First-principles data

compound & symmetry & method & result \\
\hline
NbTaS₄ & Pm, #6 & r2SCAN+rVV10 & hole density of states mass 4.2 m_e; effective density of valence states at 300 K 2.2e+20 per cm³; distance to the next valence band of its spin 0.23 eV \\
OsBr₆F₂ & P2₁/c, #14 & r2SCAN+rVV10 & hole density of states mass 4.7 m_e; effective density of valence states at 300 K 2.5e+20 per cm³; distance to the next valence band of its spin 0.00 eV \\
C₂H₉NO₆P₂ & P1̄, #2 & r2SCAN+rVV10 & hole density of states mass 4.8 m_e; effective density of valence states at 300 K 2.6e+20 per cm³; distance to the next valence band 0.01 eV \\
Cd₂CaBr₆ & C2/m, #12 & r2SCAN+rVV10 & hole density of states mass 6.7 m_e; effective density of valence states at 300 K 4.4e+20 per cm³; distance to the next valence band 0.00 eV \\
Ag2PdBr8 & C2/m & r2SCAN+rVV10 & hole density of states mass 4.8 m_e; effective density of valence states at 300 K 2.6e+20 per cm³; distance to the next valence band 0.01 eV \\
MoWS₄ & Cmm2, #35 & r2SCAN+rVV10 & hole density of states mass 0.77 m_e; effective density of valence states at 300 K 1.7e+19 per cm³; distance to the next valence band 1.05 eV \\
Bi4Se3S3 & Pmc21 & r2SCAN+rVV10 & hole density of states mass 1.5 m_e; effective density of valence states at 300 K 4.8e+19 per cm³; distance to the next valence band 0.07 eV \\
C₇H₅CuN₄S & P2₁/c, #14 & r2SCAN+rVV10 & hole density of states mass 8.4 m_e; effective density of valence states at 300 K 6.1e+20 per cm³; distance to the next valence band 0.00 eV \\
HfInF₅ & Immm, #71 & r2SCAN+rVV10 & hole density of states mass 11 m_e; effective density of valence states at 300 K 9e+20 per cm³; distance to the next valence band 2.00 eV \\
HoPaSe4 & C2/m & r2SCAN+rVV10 & hole density of states mass 0.79 m_e; effective density of valence states at 300 K 1.8e+19 per cm³; distance to the next valence band 0.69 eV \\
MgCdBr4 & C2/m & r2SCAN+rVV10 & hole density of states mass 3.8 m_e; effective density of valence states at 300 K 1.9e+20 per cm³; distance to the next valence band 0.02 eV \\
SnHfSe₃ & P2₁/m, #11 & r2SCAN+rVV10 & hole density of states mass 0.79 m_e; effective density of valence states at 300 K 1.7e+19 per cm³; distance to the next valence band 0.80 eV \\
Cd₂P₂Se₆ & C2/m, #12 & r2SCAN+rVV10 & hole density of states mass 1.6 m_e; effective density of valence states at 300 K 5e+19 per cm³; distance to the next valence band 0.27 eV \\
NpMgBr₆ & C2/m, #12 & r2SCAN+rVV10 & hole density of states mass 8.4 m_e; effective density of valence states at 300 K 6.2e+20 per cm³; distance to the next valence band of its spin 0.00 eV \\
Bi2InS4F & C2/m & r²SCAN & hole density of states mass 2.6 m_e; effective density of valence states at 300 K 1e+20 per cm³; distance to the next valence band 0.17 eV \\
NbNaOCl₄ & C2, #5 & r2SCAN+rVV10 & hole density of states mass 11 m_e; effective density of valence states at 300 K 9.2e+20 per cm³; distance to the next valence band 0.13 eV \\
GdI₄ & C2/m, #12 & r2SCAN+rVV10 & hole density of states mass 5.4 m_e; effective density of valence states at 300 K 3.2e+20 per cm³; distance to the next valence band of its spin 0.09 eV \\
KN₂H₆I & C2/c, #15 & r2SCAN+rVV10 & hole density of states mass 6.4 m_e; effective density of valence states at 300 K 4.1e+20 per cm³; distance to the next valence band 0.03 eV \\
MnTlBr₄ & P1̄, #2 & r2SCAN+U+rVV10 & hole density of states mass 3.4 m_e; effective density of valence states at 300 K 1.6e+20 per cm³; distance to the next valence band of its spin 0.15 eV \\
SnHfF₆ & P2/c, #13 & r2SCAN+rVV10 & hole density of states mass 1.7 m_e; effective density of valence states at 300 K 5.8e+19 per cm³; distance to the next valence band 0.40 eV \\
ReAgCl₄ & P1̄, #2 & r2SCAN+rVV10 & hole density of states mass 3.8 m_e; effective density of valence states at 300 K 1.8e+20 per cm³; distance to the next valence band of its spin 0.46 eV \\
C₈H₂₀Br₄N₂Pb & P2₁/c, #14 & r2SCAN+rVV10 & hole density of states mass 1.1 m_e; effective density of valence states at 300 K 2.9e+19 per cm³; distance to the next valence band 0.66 eV \\
GaSe₂ & P1̄, #2 & r2SCAN+rVV10 & hole density of states mass 3.5 m_e; effective density of valence states at 300 K 1.6e+20 per cm³; distance to the next valence band 1.14 eV \\
TcSrBr₆ & C2/m, #12 & r2SCAN+rVV10 & hole density of states mass 2.7 m_e; effective density of valence states at 300 K 1.1e+20 per cm³; distance to the next valence band of its spin 0.03 eV \\